At the transition-state theory on r²SCAN+rVV10 (no better than guessing on published processes) level, the initial uptake of (cyclopentadienyl)trimethoxohafnium after the inhibitor bis(dimethylamino)dimethylsilane (100 Pa; a layer with a one-molecule gap in each cell wherever it stays) on bare Cu(111) as against amorphous SiO2 with 4.1 × 10¹⁴ OH/cm² (precursor at 10 Pa) (remark: this method missed its lab check on sticking probabilities; first steps on ideal surfaces, not a film's selectivity; one patch of a glass that a learned potential made; the limits are for a further step that takes 1 s or no time; the slab has a lower form; this approach missed its lab check on selectivity; uptake on SiO2 is rough) shows a lower limit of log10 of the uptake rate on Cu(111) over that on SiO2 (150 °C) of 0.5, a lower limit of log10 of the uptake rate on Cu(111) over that on SiO2 (250 °C) of -1.6, a lower limit of log10 of the uptake rate on Cu(111) over that on SiO2 (350 °C) of -2.1, a upper limit of log10 of the uptake rate on Cu(111) over that on SiO2 (150 °C) of 2.0, a upper limit of log10 of the uptake rate on Cu(111) over that on SiO2 (250 °C) of 2.2 and a upper limit of log10 of the uptake rate on Cu(111) over that on SiO2 (350 °C) of 2.1.